Formula	Symmetry	System	expt.	Method	Remark	Result
Al$_{3}$Ga$_{2}$NP$_{4}$(010)	Cm	slab thickness = 5.6 Å	-	HSE06@PBE	-	IP 6.1 eV
TaWSe4	P-6m2	Sb substituting for Se (next to 3 W), under +0.5% of biaxial strain in the (0001) plane, 1 in 16	-	PBE+D3(BJ)	-	ΔE$_{sub}$ 1.8 eV
In	Fm$\bar{3}$m	-	-	DFT-PBE	-	average DOS within approximately ±0.2 eV of the Fermi level 0.427 states/eV per atom; average Fermi velocity 15.27 10⁵ m/s
ordered Ga$_{0.5}$Al$_{0.5}$N(11$\bar{2}$0)	R3m	slab thickness = 7.8 Å	-	DFT-HSE06	-	theoretical min. direct gap 3.145 eV
C$_{2}$Mg(001)	I4/mmm	slab thickness = 5.6 Å	-	DFT-PBEsol	-	CBM depth below vacuum 3.6 eV
alpha-quartz O$_{2}$Si	-	-	band gap 9.0 eV (quartz, approximate)	SCAN	-	theoretical VBM–CBM gap 6.4 eV
LiZnP	-	(110) film, about 14 Å thick, with In for the outermost Li	-	DFT-r2SCAN	-	IP 4.1 eV
PbSeSnTe	R3m	antimony-on-tin substitution ($\mathrm{Sb_{Sn}}$), 1 out of 7	-	DFT-r2SCAN	doubtful: it includes the strain energy of another functional's geometry	ΔE$_{sub}$ 1.0 eV
chalcopyrite CuBSe2	I-42d	-	-	PET-OMat-S (machine-learned potential)	-	cell volume per atom 17 Å³/atom
B2 CoFe	Pm-3m	-	saturation moment per atom 2.42 μB (ordered alloy)	DFT-r2SCAN	-	net spin moment 2.4 μB/atom
NbWSi4	C2/m	-	-	DFT-PBEsol	-	average DOS within approximately ±0.2 eV of the Fermi level 0.260 states/eV per atom
Ga3InN4	Cm	-	-	DFT-r2SCAN	-	average bond length from In to its 4 closest atoms 2.110 Å